Computed values

| Crystal | Symmetry | Case | Functional | Result |
|---|---|---|---|---|
| Co2TiGe | Fm-3m | j: 1.25, double counting: fixed, bands: r2scan, kelvin: 600 | r2SCAN+DMFT at 600 K with J = 1.25 eV and a fixed double counting | resistivity's change with a tenth of the assumed scattering rate 18 %; paramagnet's electronic thermal conductivity at 600 K by DMFT 6.1 W/(m K) |
| epsilon-Al8Fe5 | - | - | r2SCAN+DMFT at 600 K with a fixed double counting | resistivity's change with a tenth of the assumed scattering rate 6 %; paramagnet's electronic thermal conductivity at 600 K by DMFT 7.1 W/(m K) |
| cubic intermetallic Ti3Mn | Fm-3m, cubic | double counting: fixed, bands: r2scan, kelvin: 600 | r2SCAN+DMFT at 600 K with a fixed double counting | resistivity's change with a tenth of the assumed scattering rate 80 % |
| trigonal manganese iron germanide (MnFeGe) | P-3m1, trigonal | - | r2SCAN+DMFT at 600 K with a fixed double counting | resistivity's change with a tenth of the assumed scattering rate 4 %; paramagnet's power factor at 600 K by DMFT 0.3 μW/(cm K²); electrons' thermal conductivity at 600 K by DMFT 8.21 W/(m K) |
| orthorhombic intermetallic Co5Os3 | Cmmm, orthorhombic | - | r2SCAN+DMFT at 600 K with a fixed double counting | resistivity's change with a tenth of the assumed scattering rate 68 % |
| hexagonal intermetallic SmMn6Sn6 | P6/mmm, hexagonal | - | r2SCAN+DMFT at 600 K with a fixed double counting | resistivity's change with a tenth of the assumed scattering rate 1 %; paramagnet's power factor at 600 K by DMFT 0.0 μW/(cm K²); paramagnet's electronic thermal conductivity at 600 K by DMFT 6.9 W/(m K) |
| rhombohedral iron cobalt silicide (Fe3Co3Si2) | R3m, rhombohedral | - | r2SCAN+DMFT at 600 K with a fixed double counting | resistivity's change with a tenth of the assumed scattering rate 5 %; paramagnet's power factor at 600 K by DMFT 8.1 μW/(cm K²); paramagnet's electronic thermal conductivity at 600 K by DMFT 9.1 W/(m K) |
| hexagonal intermetallic MnCuGa | P63/mmc, hexagonal | - | r2SCAN+DMFT at 600 K with a fixed double counting | resistivity's change with a tenth of the assumed scattering rate 0.00 %; paramagnet's power factor at 600 K by DMFT 0.5 μW/(cm K²); paramagnet's electronic thermal conductivity at 600 K by DMFT 8.1 W/(m K) |
| monoclinic intermetallic Zr2Fe2Ni5 | C2/m, monoclinic | - | r2SCAN+DMFT at 600 K with a fixed double counting | resistivity's change with a tenth of the assumed scattering rate 30 %; paramagnet's electronic thermal conductivity at 600 K by DMFT 16.8 W/(m K) |
| L12 GaFe3 | - | double counting: fixed, bands: pbesol, kelvin: 600 | PBEsol+DMFT at 600 K with a fixed double counting | resistivity's change with a tenth of the assumed scattering rate 7 %; paramagnet's power factor at 600 K by DMFT 0.3 μW/(cm K²); paramagnet's electronic thermal conductivity at 600 K by DMFT 13.6 W/(m K) |
| orthorhombic intermetallic FeCoNi3 | Cmcm, orthorhombic | - | r2SCAN+DMFT at 600 K with a fixed double counting | resistivity's change with a tenth of the assumed scattering rate 13 %; paramagnet's power factor at 600 K by DMFT 4.1 μW/(cm K²); paramagnet's electronic thermal conductivity at 600 K by DMFT 22.6 W/(m K) |
| orthorhombic iron copper germanide (Fe2CuGe2) | Pmma, orthorhombic | - | r2SCAN+DMFT at 600 K with a fixed double counting | resistivity's change with a tenth of the assumed scattering rate 47 % |
| tetragonal intermetallic Mn8Rh | I4/mmm, tetragonal | - | r2SCAN+DMFT at 600 K with a fixed double counting | resistivity's change with a tenth of the assumed scattering rate 3 %; paramagnet's power factor at 600 K by DMFT 0.0 μW/(cm K²); paramagnet's electronic thermal conductivity at 600 K by DMFT 10.4 W/(m K) |
| tetragonal bismuth ruthenium oxide (Bi2RuO6) | P42/mnm, tetragonal | - | r2SCAN+DMFT at 600 K | resistivity's change with a tenth of the assumed scattering rate 38 %; paramagnet's electronic thermal conductivity at 600 K by DMFT 6.1 W/(m K); paramagnet's power factor at 600 K by DMFT 0.2 μW/(cm K²) |
| tetragonal intermetallic MnCo2Ga4 | P4/mmm, tetragonal | j: 1.1, double counting: fixed, bands: r2scan, kelvin: 600 | r2SCAN+DMFT at 600 K with J = 1.1 eV and a fixed double counting | resistivity's change with a tenth of the assumed scattering rate 16 %; paramagnet's power factor at 600 K by DMFT 0.9 μW/(cm K²); paramagnet's electronic thermal conductivity at 600 K by DMFT 13.0 W/(m K) |
| tetragonal Mn2B | I4/mcm | - | r2SCAN+DMFT at 600 K with a fixed double counting | resistivity's change with a tenth of the assumed scattering rate 65 % |
| PrMn2Si2 | I4/mmm | - | r2SCAN+DMFT at 600 K with a fixed double counting | resistivity's change with a tenth of the assumed scattering rate 0.00 %; paramagnet's power factor at 600 K by DMFT 0.0 μW/(cm K²); electrons' thermal conductivity at 600 K by DMFT 5.72 W/(m K) |
| hexagonal tantalum manganese silicide (TaMnSi) | P-62m, hexagonal | - | r2SCAN+DMFT at 600 K with a fixed double counting | resistivity's change with a tenth of the assumed scattering rate 55 % |
| L12 NiFe3 | - | double counting: fixed, bands: r2scan, kelvin: 600 | r2SCAN+DMFT at 600 K with a fixed double counting | resistivity's change with a tenth of the assumed scattering rate 10 %; paramagnet's electronic thermal conductivity at 600 K by DMFT 21.3 W/(m K) |
| tetragonal calcium manganese germanide (CaMnGe) | P4/nmm, tetragonal | - | r2SCAN+DMFT at 600 K with a fixed double counting | resistivity's change with a tenth of the assumed scattering rate 7 %; paramagnet's power factor at 600 K by DMFT 0.0 μW/(cm K²); paramagnet's electronic thermal conductivity at 600 K by DMFT 2.5 W/(m K) |
| monoclinic iron aluminum germanide (Fe4AlGe) | C2/m, monoclinic | - | r2SCAN+DMFT at 600 K with a fixed double counting | resistivity's change with a tenth of the assumed scattering rate 8 %; paramagnet's power factor at 600 K by DMFT 0.0 μW/(cm K²); paramagnet's electronic thermal conductivity at 600 K by DMFT 12.5 W/(m K) |
| FeBi2 | I4/mcm | - | r2SCAN+DMFT at 600 K with a fixed double counting | resistivity's change with a tenth of the assumed scattering rate 5 %; paramagnet's power factor at 600 K by DMFT 0.0 μW/(cm K²); paramagnet's electronic thermal conductivity at 600 K by DMFT 12.5 W/(m K) |
| cubic intermetallic Ho6Mn23 | Fm-3m, cubic | - | r2SCAN+DMFT at 600 K with a fixed double counting | resistivity's change with a tenth of the assumed scattering rate 1 %; paramagnet's power factor at 600 K by DMFT 0.1 μW/(cm K²); paramagnet's electronic thermal conductivity at 600 K by DMFT 9.0 W/(m K) |
| monoclinic intermetallic MnRuSn | C2/m, monoclinic | - | r2SCAN+DMFT at 600 K with a fixed double counting | resistivity's change with a tenth of the assumed scattering rate 4 %; paramagnet's power factor at 600 K by DMFT 0.2 μW/(cm K²); electrons' thermal conductivity at 600 K by DMFT 8.27 W/(m K) |